First-principles data

Q: What does rev-vdW-DF2 give for atomic bromine adsorbed as a layer on Si-terminated Mo5Si3(110) (A = 1.01 nm²) (remark: not checked against measurements)?
A: The integral formation energy per adsorbate at 1.0 nm⁻², referred to gaseous Br2 is -2.23 eV, the integral formation energy per adsorbate at 2.0 nm⁻², referred to gaseous Br2 is -2.21 eV, the integral formation energy per adsorbate at 3.0 nm⁻², referred to gaseous Br2 is -2.18 eV, the integral formation energy per adsorbate at 5.0 nm⁻², referred to gaseous Br2 is -1.96 eV, the integral formation energy per adsorbate at 6.0 nm⁻², referred to gaseous Br2 is -1.89 eV and the integral formation energy per adsorbate at 7.0 nm⁻², referred to gaseous Br2 is -1.80 eV.

Task: estimate the r²SCAN+rVV10//rev-vdW-DF2 result for an adlayer of IrCp on Ir(111) (1.61 nm² cell) (remark: not checked against measurements).
Answer: ΔE_f per adsorbate at 0.6 nm^-2 vs. Ir(s), CH4(g), H2(g), mean 5.34 eV, ΔE_f per adsorbate at 1.2 nm^-2 vs. Ir(s), CH4(g), H2(g), mean 5.45 eV, ΔE_f per adsorbate at 1.9 nm^-2 vs. Ir(s), CH4(g), H2(g), mean 5.53 eV, ΔE_f per adsorbate at 2.5 nm^-2 vs. Ir(s), CH4(g), H2(g), mean 5.61 eV, ΔE_f per adsorbate at 3.1 nm^-2 vs. Ir(s), CH4(g), H2(g), mean 5.63 eV and ΔE_f per adsorbate at 3.7 nm^-2 vs. Ir(s), CH4(g), H2(g), mean 5.77 eV

Task: estimate the RPBE//rev-vdW-DF2 result for adsorbed P atoms on the Si-terminated RhSi(011) facet, MnP prototype, axis order b < a < c (A = 1.58 nm²) (remark: not checked against measurements; at best metastable in rev-vdW-DF2; lies above a mixture of thinner and denser layers in rev-vdW-DF2).
Answer: E_f per adsorbate at 15.8 nm⁻² (average, referenced to PH3(g) and H2(g)) -0.03 eV

Task: estimate the rev-vdW-DF2 result for a layer of adsorbed N(CH3)2 on Si-terminated TiSi(210) (lattice parameters b < c < a) (A = 0.97 nm²) (remark: not checked against measurements; the surface itself rearranges; a forced packing, past saturation).
Answer: Ē_f per adsorbate (θ = 7.2 nm⁻², zero of energy: CH4(g), NH3(g), H2(g)) 2.31 eV

Task: estimate the RPBE//rev-vdW-DF2 result for an adlayer of CH on Al-terminated Al3Ti(110) (1.4 nm² cell) (remark: not checked against measurements).
Answer: E_f per adsorbate at 0.7 nm⁻² (average, referenced to CH4(g) and H2(g)) 1.65 eV, E_f per adsorbate at 2.1 nm⁻² (average, referenced to CH4(g) and H2(g)) 1.66 eV, E_f per adsorbate at 4.3 nm⁻² (average, referenced to CH4(g) and H2(g)) 1.74 eV and E_f per adsorbate at 6.4 nm⁻² (average, referenced to CH4(g) and H2(g)) 1.82 eV

Task: estimate the RPBE//rev-vdW-DF2 result for an adlayer of NH on the Si-terminated (111) surface of C54 TiSi2 (A = 1.36 nm²) (remark: not checked against measurements; the surface itself rearranges; a forced packing, past saturation).
Answer: E_f per adsorbate at 16.9 nm⁻² (average, referenced to NH3(g) and H2(g)) 0.29 eV

Q: What does r²SCAN+rVV10//rev-vdW-DF2 give for an adlayer of CH3C on Al/Ir-terminated IrAl(110) (1.02 nm² cell) (remark: not checked against measurements; at best metastable in rev-vdW-DF2; a forced packing, past saturation; lies above a mixture of thinner and denser layers in rev-vdW-DF2)?
A: The E_f per adsorbate at 10.8 nm⁻² (average, referenced to CH4(g) and H2(g)) is 3.05 eV.

Task: estimate the rev-vdW-DF2 result for SiH3-covered Si-terminated CoSi2(111) (A = 1.12 nm²) (remark: not checked against measurements).
Answer: E_f per adsorbate at 6.3 nm⁻² (average, referenced to SiH4(g) and H2(g)) -0.67 eV, E_f per adsorbate at 7.2 nm⁻² (average, referenced to SiH4(g) and H2(g)) -0.58 eV and E_f per adsorbate at 8.1 nm⁻² (average, referenced to SiH4(g) and H2(g)) -0.48 eV

Q: What does optB88-vdW//rev-vdW-DF2 give for an adlayer of EtCp on Ru(0001) (A = 1.02 nm²) (remark: not checked against measurements)?
A: The E_f per adsorbate at 1.0 nm⁻² (average, referenced to CH4(g) and H2(g)) is 4.66 eV, the E_f per adsorbate at 2.0 nm⁻² (average, referenced to CH4(g) and H2(g)) is 4.80 eV, the E_f per adsorbate at 2.9 nm⁻² (average, referenced to CH4(g) and H2(g)) is 5.01 eV and the E_f per adsorbate at 3.9 nm⁻² (average, referenced to CH4(g) and H2(g)) is 5.67 eV.

Task: estimate the rev-vdW-DF2 result for an adlayer of acac on Mo(321) (1.11 nm² cell, acac: acetylacetonate) (remark: not checked against measurements; a forced packing, past saturation).
Answer: Ē_f per adsorbate (θ = 4.5 nm⁻², zero of energy: CH4(g), H2O(g), H2(g)) 3.40 eV

Task: estimate the rev-vdW-DF2 result for an adlayer of CH on Ni/Si-terminated NiSi(010) (axes b < a < c) (1.16 nm² cell) (remark: not checked against measurements).
Answer: E_f per adsorbate at 0.9 nm⁻² (average, referenced to CH4(g) and H2(g)) 0.88 eV, E_f per adsorbate at 3.5 nm⁻² (average, referenced to CH4(g) and H2(g)) 0.87 eV, E_f per adsorbate at 5.2 nm⁻² (average, referenced to CH4(g) and H2(g)) 1.05 eV and E_f per adsorbate at 6.9 nm⁻² (average, referenced to CH4(g) and H2(g)) 1.18 eV

Q: What does optB88-vdW//rev-vdW-DF2 give for CN* on Rh(211) (A = 1.07 nm²)?
A: The Ē_f per adsorbate (θ = 9.4 nm⁻², zero of energy: CH4(g), NH3(g), H2(g)) is 2.24 eV, the Ē_f per adsorbate (θ = 10.3 nm⁻², zero of energy: CH4(g), NH3(g), H2(g)) is 2.33 eV and the Ē_f per adsorbate (θ = 11.2 nm⁻², zero of energy: CH4(g), NH3(g), H2(g)) is 2.52 eV.

Task: estimate the r²SCAN+rVV10//rev-vdW-DF2 result for atomic niobium adsorbed as a layer on Si-terminated NbSi2(10-12) (A = 1.53 nm²) (remark: not checked against measurements; the surface itself rearranges; may be far too high, as forms that rebuild the surface were set aside).
Answer: average formation energy per adsorbate at a coverage of 6.5 nm⁻², relative to bulk Nb 0.11 eV and average formation energy per adsorbate at a coverage of 7.8 nm⁻², relative to bulk Nb 0.12 eV

Task: estimate the rev-vdW-DF2 result for an adlayer of CN on Cu(111) (0.9 nm² cell) (remark: at best metastable in rev-vdW-DF2).
Answer: Ē_f per adsorbate (θ = 11.1 nm⁻², zero of energy: CH4(g), NH3(g), H2(g)) 3.40 eV and Ē_f per adsorbate (θ = 13.3 nm⁻², zero of energy: CH4(g), NH3(g), H2(g)) 3.82 eV

Q: What does r²SCAN+rVV10//rev-vdW-DF2 give for a layer of H adatoms on the Si-terminated (10-11) surface of hexagonal MoSi2 (A = 1.07 nm²) (remark: not checked against measurements)?
A: The integral formation energy per adsorbate at 0.9 nm⁻², referred to gaseous H2 is -0.56 eV, the integral formation energy per adsorbate at 3.7 nm⁻², referred to gaseous H2 is -0.50 eV, the integral formation energy per adsorbate at 5.6 nm⁻², referred to gaseous H2 is -0.43 eV, the integral formation energy per adsorbate at 11.2 nm⁻², referred to gaseous H2 is -0.35 eV, the integral formation energy per adsorbate at 13.1 nm⁻², referred to gaseous H2 is -0.31 eV and the integral formation energy per adsorbate at 15.0 nm⁻², referred to gaseous H2 is -0.31 eV.

Q: What does RPBE//rev-vdW-DF2 give for an adlayer of atomic F on Si/Ti-terminated Ti5Si3(0001) (1.44 nm² cell) (remark: not checked against measurements; its magnetic state may differ from rev-vdW-DF2's; the program warned about an electronic state)?
A: The integral formation energy per adsorbate at 0.7 nm⁻², referred to gaseous F2 is -4.82 eV and the integral formation energy per adsorbate at 2.1 nm⁻², referred to gaseous F2 is -4.80 eV.

Task: estimate the RPBE//rev-vdW-DF2 result for CH3CH(CH2)CH3-covered Al-terminated RuAl(100) (A = 1.07 nm²) (remark: not checked against measurements; a forced packing, past saturation).
Answer: E_f per adsorbate at 6.5 nm⁻² (average, referenced to CH4(g) and H2(g)) 4.87 eV and E_f per adsorbate at 8.4 nm⁻² (average, referenced to CH4(g) and H2(g)) 7.15 eV

Q: What does optB88-vdW//rev-vdW-DF2 give for O adatom layer on NiAl(110) terminated by both Al and Ni atoms (A = 0.94 nm²) (remark: not checked against measurements; the surface itself rearranges)?
A: The integral formation energy per adsorbate at 10.7 nm⁻², referred to gaseous O2 is -3.63 eV, the integral formation energy per adsorbate at 12.8 nm⁻², referred to gaseous O2 is -3.57 eV and the integral formation energy per adsorbate at 13.8 nm⁻², referred to gaseous O2 is -3.50 eV.

Task: estimate the r²SCAN+rVV10//rev-vdW-DF2 result for an atomic N adlayer on the Sc/Si-terminated ScSi(010) surface (c < a < b) (A = 1.16 nm²) (remark: not checked against measurements; the surface itself rearranges; lies above a mixture of thinner and denser layers in rev-vdW-DF2; the thin slab's top layer has slid).
Answer: integral formation energy per adsorbate at 12.0 nm⁻², referred to gaseous N2 -1.43 eV

Q: What does rev-vdW-DF2 give for NH* on Ni(111) (A = 0.85 nm²) (remark: not checked against measurements; the surface itself rearranges; lies above a mixture of thinner and denser layers in rev-vdW-DF2)?
A: The E_f per adsorbate at 10.6 nm⁻² (average, referenced to NH3(g) and H2(g)) is 0.26 eV.

Q: What does rev-vdW-DF2 give for an adlayer of dmap on Al-terminated θ-CuAl2(001) (1.83 nm² cell, dmap: 1-dimethylamino-2-propoxide) (remark: not checked against measurements; lies above a mixture of thinner and denser layers in rev-vdW-DF2)?
A: The E_form per adsorbate (average), coverage 3.3 nm⁻², gas-phase references CH4, H2O, NH3 and H2 is 2.89 eV.

Task: estimate the r²SCAN+rVV10//rev-vdW-DF2 result for a layer of CHC adsorbed on the (001) face of beta-Mo2N terminated by both molybdenum and nitrogen (A = 1.08 nm²) (remark: not checked against measurements; the surface itself rearranges; a forced packing, past saturation).
Answer: E_f per adsorbate at 13.0 nm⁻² (average, referenced to CH4(g) and H2(g)) 4.11 eV

Q: What does optB88-vdW//rev-vdW-DF2 give for C adatom layer on CoAl(110) terminated by both Al and Co atoms (A = 0.91 nm²) (remark: not checked against measurements)?
A: The E_f per adsorbate at 1.1 nm⁻² (average, referenced to CH4(g) and H2(g)) is 1.51 eV, the E_f per adsorbate at 4.4 nm⁻² (average, referenced to CH4(g) and H2(g)) is 1.68 eV, the E_f per adsorbate at 5.5 nm⁻² (average, referenced to CH4(g) and H2(g)) is 1.96 eV and the E_f per adsorbate at 6.6 nm⁻² (average, referenced to CH4(g) and H2(g)) is 2.13 eV.

Task: estimate the optB88-vdW//rev-vdW-DF2 result for surface-bound CH3O on the mixed Ru/Si-terminated (110) plane of RuSi with the CsCl crystal structure (A = 0.97 nm²) (remark: not checked against measurements; the surface itself rearranges; at best metastable in rev-vdW-DF2; may be far too high, as forms that rebuild the surface were set aside).
Answer: Ē_f per adsorbate (θ = 10.3 nm⁻², zero of energy: CH4(g), H2O(g), H2(g)) 0.61 eV, Ē_f per adsorbate (θ = 11.3 nm⁻², zero of energy: CH4(g), H2O(g), H2(g)) 0.81 eV and Ē_f per adsorbate (θ = 12.3 nm⁻², zero of energy: CH4(g), H2O(g), H2(g)) 1.02 eV